Relaxed structures from a DFT study of Au on Ga's site at the As core of the Lomer edge dislocation in GaAs (F-43m)

They can include metastable forms and reference structures, such as a clean host or a free molecule. Learned potentials proposed many of the starting structures, and made any amorphous part.

The defect in the dipole's cell (As280AuGa279, charge -2), relaxed in r2SCAN:
560
Lattice="19.9079 -20.1493 -2.0116 19.9108 20.1493 1.9971 0 0 16.0337" pbc="T T T"
Ga 19.954 -17.994 -0.01
As 22.053 -16.557 -0.007
As 18.104 -16.47 0.006
Ga 24.438 -12.28 -0.009
Ga 20.448 -12.24 -0.006
Ga 16.544 -12.149 -0.007
Ga 12.63 -11.989 -0.01
As 26.515 -10.883 -0.01
As 18.531 -10.755 -0.006
As 22.461 -10.804 -0.008
As 10.615 -10.677 -0.004
As 14.637 -10.682 -0.006
Ga 8.629 -6.676 -0.003
Ga 12.598 -6.677 -0.006
Ga 16.5 -6.565 -0.006
Ga 20.376 -6.474 -0.008
Ga 24.397 -6.458 -0.01
Ga 28.497 -6.364 -0.011
Ga 32.579 -6.368 -0.012
As 10.614 -5.364 -0.004
As 6.723 -5.224 -0.003
As 14.504 -5.226 -0.005
As 18.358 -5.038 -0.007
As 22.326 -5.026 -0.009
As 26.373 -4.968 -0.01
As 34.68 -4.967 -0.013
As 30.536 -4.845 -0.013
Ga 9.4 -1.24 -0.003
Ga 11.834 -1.241 -0.005
Ga 5.559 -0.822 -0.002
Ga 15.677 -0.822 -0.006
Ga 1.558 -0.734 -0.001
Ga 19.691 -0.741 -0.007
Ga 23.726 -0.691 -0.009
Ga 37.342 -0.679 -0.013
Ga 27.846 -0.579 -0.011
Au 33.626 -0.643 0.004
Ga 32.233 2.614 1.863
As 19.54 -19.401 1.991
Ga 18.307 -15.077 2.007
Ga 22.26 -15.137 1.997
As 20.341 -13.656 2.003
As 24.35 -13.734 1.996
As 16.465 -13.528 1.996
Ga 18.533 -9.362 1.998
Ga 22.464 -9.359 1.996
Ga 26.51 -9.389 1.993
Ga 10.615 -9.335 1.999
Ga 14.627 -9.337 1.997
As 8.605 -8.018 2.001
As 12.624 -8.018 1.999
As 16.579 -7.934 1.998
As 20.473 -7.899 1.997
As 24.473 -7.923 1.994
As 28.516 -7.875 1.992
Ga 10.614 -4.031 2
Ga 6.84 -3.862 2.001
Ga 14.388 -3.864 1.999
Ga 18.165 -3.624 1.996
Ga 22.142 -3.592 1.995
Ga 26.256 -3.499 1.989
Ga 34.765 -3.516 2.011
Ga 30.619 -3.359 2.017
As 8.79 -2.514 2
As 12.439 -2.516 2
As 5.115 -2.215 2.001
As 16.112 -2.215 1.997
As 20.053 -2.148 1.996
As 24.068 -2.116 1.992
As 36.961 -2.118 1.981
As 28.254 -2.017 1.982
As 32.81 -2.032 1.977
Ga 8.184 1.91 2.002
Ga 13.048 1.91 1.999
Ga 4.057 2.103 2.005
Ga 17.178 2.098 1.997
Ga 21.19 2.148 1.996
Ga 25.129 2.21 1.992
Ga 35.974 2.241 1.985
Ga 28.773 2.709 1.998
As 10.617 3.106 2.001
As 6.245 3.47 2.002
As 14.991 3.465 1.999
As 19.094 3.585 1.998
As 23.064 3.64 1.997
As 34.257 3.901 1.984
As 26.751 3.955 2.004
As 30.54 4.269 1.994
Ga 8.604 7.72 2.001
Ga 12.633 7.719 2
Ga 16.706 7.866 1.999
Ga 20.698 7.901 1.997
Ga 24.591 8.012 1.996
Ga 28.509 8.167 1.994
As 10.618 9.242 2.001
As 14.629 9.264 1.999
As 18.685 9.336 1.998
As 22.604 9.4 1.996
As 26.501 9.471 1.996
Ga 24.637 13.588 1.995
Ga 16.741 13.693 1.999
Ga 20.758 13.68 1.997
As 18.81 15.125 1.997
As 22.778 15.112 1.996
Ga 19.935 -18.006 3.997
As 22.036 -16.564 3.999
As 18.063 -16.51 3.998
Ga 24.435 -12.281 4
Ga 16.54 -12.151 3.998
Ga 20.447 -12.241 4.006
Ga 12.632 -11.984 4.003
As 26.513 -10.884 3.997
As 18.528 -10.757 4.002
As 22.46 -10.804 4.002
As 10.616 -10.675 4.005
As 14.638 -10.678 4.003
Ga 8.63 -6.676 4.005
Ga 12.598 -6.676 4.003
Ga 16.5 -6.564 4.002
Ga 20.374 -6.474 4.001
Ga 24.393 -6.458 3.997
Ga 28.479 -6.385 4.004
Ga 32.579 -6.387 4.005
As 10.614 -5.364 4.004
As 6.724 -5.224 4.005
As 14.504 -5.225 4.003
As 18.358 -5.037 4.001
As 22.324 -5.026 3.999
As 26.369 -4.969 3.993
As 34.694 -5.003 4.005
As 30.519 -4.879 4.003
Ga 9.395 -1.238 4.005
Ga 11.831 -1.239 4.003
Ga 5.543 -0.822 4.005
Ga 15.679 -0.823 4.002
Ga 1.522 -0.739 4.002
Ga 19.697 -0.742 4
Ga 23.741 -0.696 3.995
Ga 33.181 -0.675 3.972
Ga 37.29 -0.699 3.979
Ga 27.844 -0.622 3.982
As 7.745 0.528 4.005
As 13.481 0.527 4.002
As 3.67 0.696 4.006
As 17.555 0.694 4
As 21.589 0.746 3.999
As 25.631 0.82 3.996
As 35.405 0.82 3.97
As 31.78 1.346 3.96
As 29.292 1.351 3.988
Ga 10.617 4.633 4.005
Ga 6.404 4.912 4.007
Ga 14.829 4.909 4.003
Ga 18.882 5.008 4.002
Ga 22.849 5.054 4.001
Ga 26.67 5.317 4.006
Ga 34.358 5.282 3.976
Ga 30.529 5.568 3.989
As 8.583 6.213 4.005
As 12.651 6.211 4.004
As 16.793 6.41 4.002
As 20.811 6.477 4.002
As 24.656 6.641 4.005
As 28.518 6.835 3.999
As 32.536 6.836 3.997
Ga 10.62 10.75 4.005
Ga 14.637 10.758 4.004
Ga 18.679 10.784 4.002
Ga 22.604 10.794 4
Ga 26.511 10.816 4
As 16.673 12.219 4.002
As 24.56 12.218 4
As 12.629 12.27 4.003
As 20.663 12.252 4.001
Ga 22.969 16.528 4
Ga 18.98 16.565 4.001
As 21.083 18.003 3.996
As 19.537 -19.404 6.005
Ga 18.285 -15.103 6.005
Ga 22.252 -15.142 6.004
As 20.325 -13.671 6.004
As 24.343 -13.738 6.002
As 16.471 -13.522 6.006
Ga 18.53 -9.363 6.006
Ga 22.464 -9.357 6.003
Ga 26.504 -9.398 6.004
Ga 10.614 -9.333 6.009
Ga 14.628 -9.334 6.007
As 8.605 -8.016 6.01
As 12.624 -8.017 6.008
As 16.579 -7.932 6.007
As 20.471 -7.9 6.005
As 24.472 -7.922 6.002
As 28.509 -7.888 6.004
Ga 10.613 -4.031 6.008
Ga 6.838 -3.862 6.01
Ga 14.387 -3.863 6.008
Ga 18.165 -3.624 6.005
Ga 22.141 -3.593 6.003
Ga 26.241 -3.516 5.999
Ga 34.807 -3.533 5.997
Ga 30.543 -3.38 6.002
As 8.788 -2.513 6.009
As 12.438 -2.514 6.008
As 5.112 -2.215 6.01
As 16.112 -2.215 6.006
As 20.053 -2.148 6.005
As 24.068 -2.116 6.002
As 36.971 -2.118 5.993
As 28.238 -2.023 5.998
As 32.811 -2.032 6.013
Ga 8.176 1.908 6.01
Ga 13.049 1.909 6.007
Ga 4.044 2.098 6.011
Ga 17.182 2.097 6.005
Ga 21.197 2.145 6.004
Ga 25.137 2.203 6.001
Ga 35.909 2.188 5.978
Ga 28.799 2.677 5.993
Ga 32.259 2.662 5.976
As 10.615 3.103 6.008
As 6.236 3.467 6.01
As 14.993 3.464 6.006
As 19.099 3.582 6.005
As 23.073 3.637 6.004
As 26.775 3.933 6.002
As 34.277 3.927 5.995
As 30.533 4.274 5.998
Ga 8.602 7.718 6.01
Ga 12.633 7.717 6.008
Ga 16.708 7.864 6.007
Ga 20.699 7.9 6.005
Ga 24.59 8.014 6.008
Ga 28.511 8.168 6.002
As 10.617 9.238 6.008
As 14.629 9.26 6.007
As 18.686 9.335 6.006
As 22.604 9.401 6.006
As 26.502 9.471 6.005
Ga 24.638 13.588 6.004
Ga 16.757 13.669 6.017
Ga 20.761 13.679 6.005
As 18.812 15.121 6.004
As 22.779 15.112 6.004
Ga 19.935 -18.006 8.014
As 22.036 -16.564 8.009
As 18.063 -16.51 8.012
Ga 24.432 -12.285 8.006
Ga 16.54 -12.151 8.015
Ga 20.447 -12.241 8.003
Ga 12.632 -11.984 8.012
As 26.51 -10.891 8.006
As 18.528 -10.757 8.01
As 22.459 -10.804 8.004
As 10.616 -10.675 8.012
As 14.638 -10.678 8.01
Ga 8.629 -6.675 8.014
Ga 12.597 -6.676 8.012
Ga 16.499 -6.564 8.012
Ga 20.373 -6.474 8.008
Ga 24.39 -6.463 8.007
Ga 28.474 -6.388 8.006
Ga 32.579 -6.39 8.005
As 10.613 -5.363 8.013
As 6.723 -5.223 8.014
As 14.504 -5.225 8.012
As 18.357 -5.037 8.01
As 22.324 -5.026 8.008
As 26.366 -4.973 8.007
As 34.687 -4.986 8.005
As 30.522 -4.873 8.005
Ga 9.394 -1.238 8.014
Ga 11.83 -1.239 8.012
Ga 5.541 -0.822 8.015
Ga 15.68 -0.822 8.011
Ga 1.52 -0.742 8.016
Ga 19.698 -0.742 8.009
Ga 23.741 -0.699 8.008
Ga 37.296 -0.706 8.004
Ga 27.839 -0.626 8.007
Ga 33.215 -0.638 8.006
As 7.743 0.527 8.014
As 13.481 0.528 8.011
As 3.666 0.695 8.016
As 17.557 0.694 8.009
As 21.592 0.745 8.009
As 25.632 0.818 8.008
As 35.414 0.82 8.003
As 29.286 1.349 8.006
As 31.773 1.346 8.004
Ga 10.615 4.63 8.012
Ga 6.399 4.909 8.014
Ga 14.831 4.907 8.011
Ga 18.886 5.006 8.009
Ga 22.854 5.051 8.008
Ga 26.683 5.302 8.006
Ga 34.37 5.291 8.004
Ga 30.53 5.566 8.005
As 8.58 6.209 8.012
As 12.651 6.208 8.011
As 16.795 6.407 8.01
As 20.816 6.474 8.008
As 24.667 6.631 8.007
As 28.521 6.834 8.006
As 32.537 6.833 8.005
Ga 10.617 10.74 8.015
Ga 14.639 10.748 8.014
Ga 18.686 10.775 8.014
Ga 22.603 10.796 8.009
Ga 26.512 10.817 8.008
As 16.679 12.205 8.017
As 24.56 12.219 8.008
As 12.629 12.258 8.015
As 20.663 12.253 8.01
Ga 22.967 16.528 8.008
Ga 18.989 16.556 8.007
As 21.079 18.003 8.007
As 19.54 -19.4 10.02
Ga 18.306 -15.077 10.003
Ga 22.26 -15.138 10.011
As 20.34 -13.656 10.006
As 24.349 -13.735 10.011
As 16.465 -13.528 10.017
Ga 18.532 -9.362 10.014
Ga 22.463 -9.36 10.011
Ga 26.503 -9.399 10.008
Ga 10.615 -9.335 10.018
Ga 14.626 -9.337 10.016
As 8.605 -8.018 10.018
As 12.624 -8.018 10.016
As 16.578 -7.934 10.015
As 20.473 -7.899 10.012
As 24.471 -7.925 10.012
As 28.509 -7.889 10.007
Ga 10.613 -4.031 10.017
Ga 6.838 -3.861 10.018
Ga 14.387 -3.863 10.016
Ga 18.165 -3.624 10.014
Ga 22.141 -3.594 10.013
Ga 26.241 -3.516 10.014
Ga 34.807 -3.533 10.013
Ga 30.543 -3.38 10.009
As 8.788 -2.513 10.018
As 12.438 -2.514 10.016
As 5.112 -2.215 10.02
As 16.112 -2.215 10.015
As 20.053 -2.148 10.014
As 24.068 -2.117 10.014
As 36.97 -2.118 10.014
As 28.238 -2.022 10.015
As 32.811 -2.032 9.998
Ga 8.176 1.909 10.019
Ga 13.049 1.909 10.015
Ga 4.044 2.098 10.021
Ga 17.182 2.097 10.014
Ga 21.197 2.145 10.014
Ga 25.137 2.203 10.016
Ga 35.909 2.187 10.029
Ga 28.799 2.677 10.018
Ga 32.258 2.662 10.032
As 10.615 3.103 10.017
As 6.235 3.467 10.018
As 14.993 3.464 10.015
As 19.099 3.583 10.014
As 23.072 3.637 10.014
As 26.774 3.933 10.011
As 34.277 3.927 10.013
As 30.533 4.274 10.013
Ga 8.6 7.714 10.017
Ga 12.633 7.712 10.016
Ga 16.709 7.86 10.015
Ga 20.703 7.895 10.013
Ga 24.591 8.013 10.007
Ga 28.511 8.167 10.011
As 10.616 9.232 10.017
As 14.63 9.254 10.016
As 18.691 9.326 10.015
As 22.605 9.399 10.01
As 26.503 9.471 10.01
Ga 24.636 13.589 10.012
Ga 16.755 13.675 10.016
Ga 20.761 13.677 10.014
As 18.812 15.123 10.015
As 22.777 15.113 10.013
Ga 19.954 -17.994 12.02
As 22.052 -16.558 12.016
As 18.104 -16.47 12.005
Ga 24.437 -12.281 12.016
Ga 20.448 -12.241 12.015
Ga 16.544 -12.149 12.019
Ga 12.63 -11.989 12.025
As 26.514 -10.884 12.016
As 18.531 -10.755 12.018
As 22.461 -10.804 12.015
As 10.616 -10.677 12.021
As 14.637 -10.682 12.02
Ga 8.63 -6.677 12.022
Ga 12.597 -6.677 12.02
Ga 16.5 -6.565 12.019
Ga 20.374 -6.475 12.017
Ga 24.393 -6.46 12.016
Ga 28.479 -6.386 12.007
Ga 32.578 -6.387 12.005
As 10.614 -5.364 12.021
As 6.724 -5.225 12.022
As 14.504 -5.226 12.02
As 18.357 -5.038 12.018
As 22.324 -5.027 12.017
As 26.369 -4.97 12.02
As 34.693 -5.002 12.006
As 30.518 -4.88 12.007
Ga 9.395 -1.238 12.022
Ga 11.831 -1.239 12.02
Ga 5.543 -0.822 12.024
Ga 15.679 -0.822 12.019
Ga 1.522 -0.739 12.03
Ga 19.697 -0.742 12.019
Ga 23.74 -0.696 12.021
Ga 33.181 -0.678 12.041
Ga 37.29 -0.698 12.029
Ga 27.844 -0.622 12.031
As 7.745 0.528 12.024
As 13.481 0.528 12.02
As 3.67 0.696 12.026
As 17.555 0.694 12.018
As 21.589 0.746 12.018
As 25.63 0.82 12.021
As 35.404 0.82 12.037
As 31.781 1.345 12.047
As 29.292 1.352 12.023
Ga 10.617 4.631 12.021
Ga 6.404 4.911 12.022
Ga 14.83 4.907 12.02
Ga 18.883 5.007 12.018
Ga 22.85 5.053 12.018
Ga 26.67 5.317 12.007
Ga 34.359 5.282 12.033
Ga 30.529 5.568 12.022
As 8.583 6.21 12.022
As 12.651 6.208 12.021
As 16.794 6.408 12.02
As 20.812 6.475 12.019
As 24.656 6.64 12.011
As 28.519 6.835 12.013
As 32.536 6.836 12.012
Ga 10.617 10.739 12.019
Ga 14.64 10.747 12.018
Ga 18.686 10.775 12.016
Ga 22.605 10.792 12.016
Ga 26.512 10.816 12.015
As 16.679 12.205 12.015
As 24.56 12.218 12.015
As 12.629 12.257 12.018
As 20.665 12.25 12.018
Ga 22.967 16.527 12.018
Ga 18.989 16.556 12.022
As 21.079 18.003 12.02
As 19.591 -19.396 14.022
Ga 18.306 -15.077 14.022
Ga 22.264 -15.136 14.021
As 20.342 -13.657 14.022
As 24.352 -13.733 14.02
As 16.471 -13.522 14.023
Ga 18.533 -9.362 14.023
Ga 22.465 -9.359 14.02
Ga 26.51 -9.39 14.02
Ga 10.614 -9.335 14.025
Ga 14.627 -9.337 14.023
As 8.604 -8.018 14.026
As 12.624 -8.019 14.024
As 16.579 -7.934 14.023
As 20.474 -7.899 14.021
As 24.473 -7.923 14.02
As 28.516 -7.876 14.02
Ga 10.614 -4.032 14.025
Ga 6.84 -3.863 14.026
Ga 14.388 -3.865 14.024
Ga 18.165 -3.624 14.022
Ga 22.142 -3.592 14.021
Ga 26.256 -3.5 14.023
Ga 34.76 -3.512 13.997
Ga 30.624 -3.357 13.992
As 8.79 -2.514 14.026
As 12.439 -2.516 14.024
As 5.115 -2.215 14.029
As 16.112 -2.215 14.023
As 20.052 -2.148 14.023
As 24.068 -2.116 14.023
As 36.961 -2.119 14.026
As 28.255 -2.017 14.03
As 32.81 -2.022 14.043
Ga 8.183 1.91 14.026
Ga 13.048 1.909 14.024
Ga 4.057 2.103 14.027
Ga 17.178 2.098 14.022
Ga 21.19 2.148 14.021
Ga 25.129 2.21 14.025
Ga 35.973 2.241 14.021
Ga 28.773 2.709 14.014
As 10.617 3.105 14.025
As 6.245 3.469 14.027
As 14.991 3.465 14.024
As 19.094 3.584 14.023
As 23.064 3.64 14.022
As 34.256 3.902 14.025
As 26.751 3.955 14.009
As 30.54 4.269 14.017
Ga 8.603 7.718 14.026
Ga 12.633 7.717 14.025
Ga 16.707 7.864 14.023
Ga 20.699 7.9 14.022
Ga 24.591 8.011 14.019
Ga 28.509 8.167 14.018
As 10.617 9.239 14.026
As 14.629 9.26 14.025
As 18.686 9.335 14.024
As 22.605 9.399 14.02
As 26.501 9.471 14.019
Ga 24.638 13.587 14.02
Ga 16.757 13.669 14.015
Ga 20.762 13.677 14.022
As 18.813 15.121 14.024
As 22.78 15.112 14.021
Ga 32.233 2.614 14.144
As 7.756 0.529 16.031
As 13.48 0.528 16.028
As 3.694 0.699 16.033
As 17.551 0.694 16.026
As 21.579 0.748 16.026
As 25.61 0.82 16.025
As 35.561 0.909 16.02
As 31.712 1.147 16.02
As 29.238 1.414 16.023
Ga 10.618 4.633 16.03
Ga 6.406 4.912 16.031
Ga 14.829 4.909 16.028
Ga 18.881 5.009 16.027
Ga 22.848 5.055 16.026
Ga 26.674 5.312 16.024
Ga 34.373 5.279 16.021
Ga 30.519 5.562 16.022
As 8.585 6.213 16.031
As 12.651 6.211 16.03
As 16.792 6.411 16.028
As 20.81 6.478 16.027
As 24.658 6.637 16.024
As 28.515 6.838 16.023
As 32.536 6.823 16.022
Ga 10.621 10.75 16.029
Ga 14.637 10.758 16.028
Ga 18.679 10.784 16.028
Ga 22.604 10.793 16.025
Ga 26.511 10.815 16.024
As 16.673 12.219 16.03
As 24.56 12.217 16.024
As 12.629 12.27 16.03
As 20.663 12.252 16.027
Ga 22.969 16.527 16.026
Ga 18.98 16.565 16.027
As 21.083 18.003 16.03
